1. indium at the Σ27 (115)[11̄0] symmetric tilt boundary in face-centered cubic copper, substituting for Cu 1.4 Å from the boundary plane, one solute atom per 1.00 nm²: DFT-r2SCAN (remark: this method missed its lab check) segregation energy ΔE_seg from a bulk Cu substitutional site (negative if bound) -0.17 eV
2. Cr at the coincidence interface of Cu(111) with bcc Ta(110), substituting on the most compressed Cu site, one solute atom per 0.78 nm², matched at 14:10 surface cells, rotated by 10.2°, Ta strained by 3.1% and -2.7%: DFT-r2SCAN (remark: not checked against measurements; an idealized interface, with no sites tried inside the Ta) segregation energy ΔE_seg from a bulk Cu substitutional site (negative if bound) 0.11 eV
3. Nb at the Cu(111)/TiN(111) coincidence interface with Ti-terminated TiN, one solute atom per 0.66 nm², matched at 4:3 surface cells, rotated by 30°, TiN strained by -2.4% and -2.4%: RPBE (remark: not checked against measurements; an idealized interface, with no sites tried inside the TiN) E_seg at the most favorable segregation site, relative to a substitutional site in bulk Cu (negative if bound) -0.62 eV
4. germanium at the coincidence-lattice interface of copper (111) with the oxygen-terminated (0001) face of α-quartz SiO₂, one solute atom per 0.66 nm², matched at 4:1 surface cells, rotated by 0°, SiO2 strained by 2.8% and 2.8%: RPBE (remark: not checked against measurements; an idealized interface, with no sites tried inside the SiO2) E_seg at the most favorable segregation site, relative to a substitutional site in bulk Cu (negative if bound) -0.39 eV